First-principles data

AlFe2W (P4/mmm), In substitutional on Al, on 1 of 8 sublattice sites | PBEsol | substitution energy: 1.89 eV
In3Rh2Sc3 (P-62m), Al substitutional on In, on 1 of 9 sublattice sites | r2SCAN+SOC (remark: doubtful: it includes the strain energy of another functional's geometry) | substitution energy: 0.13 eV
monoclinic wolframite scandium orthoniobate, Se substitutional on O (next to 1 Nb and 2 Sc), on 1 of 16 sublattice sites | MACE-MPA-0 (machine-learned potential) | substitution energy: 5.37 eV
Zn3Ta2O8 (C2/c), Ga substituting for Zn (site 2 of 2), 1 in 6 | PBEsol | substitution energy: 1.02 eV
Ta2VFe3 (R-3m), W substituting for V, 1 in 4 | r2SCAN (remark: doubtful) | substitution energy: 0.78 eV
ScPtPdNi (Pmmm), Au substituting for Pd, 1 in 8 | SevenNet-0 (machine-learned potential) | substitution energy: 0.32 eV
Au4LaBa (I-4m2), Cu substitutional on Au (site 1 of 2), on 1 of 20 sublattice sites | PBEsol | substitution energy: 0.69 eV
delta-Al3Pd2 (P-3m1), W substitutional on Pd, on 1 of 18 sublattice sites | HSE06 | substitution energy: 4.11 eV
zirconium disulphide (P6_3mc), As substitutional on S (site 1 of 2), on 1 of 16 sublattice sites | r2SCAN+D3(BJ) | substitution energy: 3.00 eV
Co3Sn7 (Im-3m), Cd substituting for Sn (7-fold site), 1 in 28 | PBEsol (remark: doubtful) | substitution energy: 0.08 eV
copper(I) tetracyanoborate (P-43m), Ga substitutional on N, on 1 of 16 sublattice sites | r2SCAN+D3(BJ)-ATM | substitution energy: 4.23 eV
3R-copper indium oxide, P substitutional on O, on 1 of 14 sublattice sites | MACE-MPA-0 (machine-learned potential) | substitution energy: 4.00 eV
Pb3MgS4 (C2/m), Ga substitutional on Mg, on 1 of 6 sublattice sites | PET-OMat-S (machine-learned potential) | substitution energy: 2.16 eV
chalcopyrite zinc germanium diphosphide (I-42d), Ir substitutional on Zn, on 1 of 8 sublattice sites | PET-OMat-S+D3(BJ) (machine-learned potential) | substitution energy: 1.05 eV
copper germanium selenide (P31m), Bi substitutional on Ge, on 1 of 6 sublattice sites | rMS-RPBEl (remark: doubtful: it includes the strain energy of another functional's geometry) | substitution energy: -0.08 eV
MoSeTe (Imm2), Bi substitutional on Se (site 2 of 2), on 1 of 8 sublattice sites | r2SCAN (remark: doubtful: it includes the strain energy of another functional's geometry) | substitution energy: 2.16 eV
A15 AuTa3, Ru substitutional on Au, on 1 of 8 sublattice sites | r2SCAN | substitution energy: -1.25 eV
Ti3CoCu2S8 (R-3m), P substitutional on S (next to 1 Cu and 3 Ti), on 1 of 16 sublattice sites | MACE-MPA-0 (machine-learned potential) | substitution energy: 1.29 eV
Ruddlesden-Popper Ba2ZrO4 (I4/mmm), Sn substituting for Zr, 1 in 5 | r2SCAN | substitution energy: 5.36 eV
tau-manganese aluminum (P4/mmm), Zn substitutional on Mn, on 1 of 16 sublattice sites | r2SCAN | substitution energy: 0.65 eV
Ca3AsP2 (P-62m), Si substitutional on As, on 1 of 6 sublattice sites | r2SCAN | substitution energy: 2.10 eV
Zn3AuIr2 (P4/mmm), Mg substitutional on Zn (next to 4 Au, 4 Ir and 6 Zn), on 1 of 12 sublattice sites | optB88-vdW (remark: doubtful: it includes the strain energy of another functional's geometry) | substitution energy: -0.52 eV
rocksalt tin(II) selenide, Pb substitutional on Sn, on 1 of 16 sublattice sites | r2SCAN | substitution energy: -0.51 eV
HfNiAuAl (P-3m1), Zr substituting for Hf, 1 in 8 | optB88-vdW (remark: doubtful: it includes the strain energy of another functional's geometry) | substitution energy: -0.04 eV
SnAu2BaS4 (C222_1), In substitutional on Sn, on 1 of 4 sublattice sites | PBEsol | substitution energy: 0.24 eV
ordered PtS0.5Se0.75Te0.75, Br substitutional on Te (site 1 of 3) in a sheet, on 1 of 6 sublattice sites | rev-vdW-DF2 | substitution energy: -0.11 eV
GaLiK2As2 (Cmce), Zn substitutional on Ga, on 1 of 4 sublattice sites | LDA (remark: doubtful: it includes the strain energy of another functional's geometry) | substitution energy: 0.88 eV
SrAuIn2Ge (I4mm), Na substituting for Sr, 1 in 5 | N12 (remark: doubtful: it includes the strain energy of another functional's geometry) | substitution energy: 1.41 eV
dichromium boride (I4/mcm), Te substitutional on B, on 1 of 8 sublattice sites | r2SCAN (remark: doubtful) | substitution energy: 6.87 eV
Ti2NbAl3 (Cmmm), Zn substituting for Al (next to 4 Al, 2 Nb and 6 Ti), 1 in 18 | r2SCAN | substitution energy: 0.48 eV
barium ferroniobate (P4/mmm), Ti substitutional on Nb, on 1 of 4 sublattice sites | PBEsol (remark: not the ground state; doubtful) | substitution energy: -0.42 eV
Mg2ScTi3S8 (R-3m), Se substituting for S (next to 1 Mg and 3 Ti), 1 in 16 | LDA (remark: doubtful: it includes the strain energy of another functional's geometry) | substitution energy: 0.62 eV